Simulation summary

formula	symmetry	case	method	result
Ni4In3Al3	P2/m, No. 10	uniaxially strained by +2.4% along [100]	PBE	longest distance from Ni to its first shell of neighbours 2.824 Å; mean transverse strain -0.581 %
Ni10Zn3Si3	Amm2, No. 38	under biaxial strain of +1.5% in the (010) plane	PBEsol	longest distance from Ni to its first shell of neighbours 2.752 Å; strain normal to the (010) plane -2.234 %
PtPd2NiSi4	Pm, No. 6	under biaxial strain of -1.5% in the (001) plane	PBE	longest distance from Ni to its first shell of neighbours 2.469 Å; strain normal to the (001) plane 1.672 %
CoNiGeSi	P21/m, No. 11	under biaxial strain of -2% in the (010) plane	PBEsol	longest distance from Ni to its first shell of neighbours 2.694 Å; strain normal to the (010) plane 3.582 %